Simulation summary

Task: estimate the PBEsol on HSE06 geometries result for La on Al's site next to a vacancy of O in α-Al2O3 [R-3c] (charge -1, spin 1/2, about C1 symmetry, nucleus: Al with 5 O at 1.82 to 2.06 Å, 2.76 Å from the atom with the most spin) (remark: the isotropic part lacks core polarization).
Answer: ²⁷Al isotropic hyperfine coupling constant 636 MHz and ²⁷Al dipolar hyperfine coupling b (A∥ = a_iso + 2b) 25.4 MHz

Q: What does PBE0-D3(BJ)/SMD//B3LYP-D4 with no outer waters give for the aqueous conversion of [Zr(H3SiO4)2(OH)3(H2O)]⁻ (distorted octahedral, singlet, ligand bound by 2 O, protonated at O ×6) to [Zr(H2SiO4)(H3SiO4)(OH)2(H2O)2]⁻ (octahedral, singlet, ligand bound by 2 O, protonated at O ×5) (balanced by liquid water; ligand, in any protonation state: silicate) (remark: not checked against measurements)?
A: The ΔG°(25 °C) is 18.3 kJ/mol.

Task: estimate the LAK ΔSCF on r2SCAN geometries result for an In atom (neighbours O at 2.11, 2.13, 2.15, 2.15 and 2.19 Å; H at 1.95 Å; nearest metal In at 2.98 Å; 1.95 Å from the defect) at an O vacancy holding two H (charge +2; as one H on metal and a hydroxyl; the missing O was bonded to 4 In; nearest metals In at 2.1 Å, In at 2.3 Å, In at 2.5 Å, In at 2.6 Å and Ga at 3.3 Å) in non-crystalline In–Ga–Zn oxide with [In]:[Ga]:[Zn] = 4:1:1 (remark: not checked against measurements; a learned potential made the glass; without the cell's charged background, about 0.2 eV higher per unit of positive charge).
Answer: In 3d chemical shift in binding energy, referenced to the average of all In sites in the defect-free film 0.15 eV

Task: estimate the DFT-LDA result for (Ga, La) co-doped layered hexagonal AlN with 8.33% Ga and 8.33% La on the cation sites, layers held flat (stress-free, one quasi-random Al40Ga4La4N48 cell) (remark: not checked against measurements).
Answer: energy difference from the wurtzite phase, E − E_wurtzite 261.0 meV per formula unit